- Ba₂FeO₆Ta (P4/mmm), neutral oxygen self-interstitial (Oᵢ), 30-atom host supercell, chemical potentials taken from the elemental phases: DFT-PBEsol (remark: not the ground state) defect formation enthalpy ΔHf 1.6 eV
- orthorhombic CKNS(010) surface, 6.6 Å slab: DFT-r2SCAN VBM depth below vacuum 6.4 eV